Computed values

rev-vdW-DF2 predicts that monoclinic Mo2Te3 (P2_1/m, No. 11) has a net spin moment of 0.00 Bohr magnetons per atom.
r²SCAN+U gives a neutral oxygen-site vacancy in monoclinic Ti18Ta2O41 (C2, No. 5) a total magnetic moment change ΔM upon vacancy formation of 0.00 μB.